Calculated properties

Within PBEsol, a single Ir adatom on Si0.5Ge0.5(100)-(2×1), with one H on each dimer atom (including any reaction with the surface) (remark: the same calculation in r2SCAN+rVV10 missed its lab check; it reacts with the surface, and a lower structure may well be missing) is found to have an energy released on adsorbing a free atom from vacuum (positive if exothermic) of 6.62 eV.
a single Pt adatom on H-terminated Si(111) (one H per surface Si atom) (surface reaction allowed) was studied in r2SCAN+rVV10 (remark: this method missed its lab check; it reacts with the surface, and a lower structure may well be missing), where its energy released on adsorbing a free atom from vacuum (positive if exothermic) equals 4.64 eV.
Within r2SCAN+rVV10, a single Ru adatom on bare bixbyite In2O3(111) (including any reaction with the surface) (remark: this method missed its lab check; it reacts with the surface, and a lower structure may well be missing) is found to have an energy released on adsorbing a free atom from vacuum (positive if exothermic) of 3.65 eV.
Within RPBE, one adsorbed Ni atom on an W(110) substrate (non-reacted adsorption configuration) (remark: the same calculation in r2SCAN+rVV10 missed its lab check) is found to have an energy released on adsorbing a free atom from vacuum (positive if exothermic) of 4.31 eV.